Simulation summary

Formula, Symmetry, Case, Theory, Remark, Result
Sr4Sb2N(100) slab, "I4/mmm, No. 139", t_film = 7.5 Å, HSE06, -, computed band gap 0.0 eV
FeCo3Pd2(11-20) slab, "P3m1, No. 156", t_film = 6.5 Å, EAM (force field), -, surface energy 1.9 J/m2
Ni6Zn2C(111) slab, "Fm-3m, No. 225", t_film = 12.5 Å, HSE06, doubtful: it includes the strain energy of another functional's geometry, surface energy 2.1 J/m2
Pt3Ni4(11-20) slab, "R3m, No. 160", t_film = 4.0 Å, r²SCAN, -, computed band gap 0.0 eV
TaFe2Ni9, P4/mmm, "neutral Ni vacancy (site 1 of 4), 48-atom cell", PBEsol+DMFT, -, largest lasting moment of a d shell in the paramagnet 2.641 μB; largest instantaneous moment of a d shell 2.820 μB
TiNbV4, "F-43m, No. 216", "W substituting for Nb, 1-in-4 replacement", PET-OMat-S (machine-learned potential), -, substitution energy -0.2 eV
ZrNbW4, "F-43m, No. 216", "Sc substituting for Zr, 1-in-4 replacement", MS1, doubtful: it includes the strain energy of another functional's geometry, substitution energy 0.2 eV
TiCu3O4, "Cm, No. 8", -, MACE-MPA-0 (machine-learned potential), -, volume 13 Å³/atom
Zr2TaC2N(11-20) slab, "P3m1, No. 156", t_film = 8.1 Å, r²SCAN, -, surface energy 3.1 J/m2
Nb6Ni7, -, "film with its surfaces parallel to the (10-11) planes, film thickness ~8 Å", r²SCAN, -, work function 4.2 eV
MnCoSn4, I422, "(100) surface, 12.9 Å film", r²SCAN, -, net magnetic moment 0.7 μB/atom
Ta3Ru, "Pm-3n, No. 223", "Pd substituting for Ru, 1-in-8 replacement", PBEsol, -, density of states within about 0.4 eV of the Fermi level 0.621 states/eV per atom